Calculated properties

## NaPRb2 in P63/mmc, #194
GGA-PBEsol results
bulk modulus B_0: 16 GPa

## V8Pd in I4/mmm
r2SCAN+SOC results
mean density of states in a window of roughly ±0.2 eV centred on E_F: 0.999 states/eV per atom

## Ge2PdRhY in I-4m2, #119
GGA-PBEsol results
volume: 17 A^3/atom

## As4PdSr3 in Immm, #71, (001) in-plane biaxial strain of +1.2%
MACE-MPA-0 (machine-learned potential) results
remark: without LO-TO splitting
highest optical phonon frequency at Γ: 203 1/cm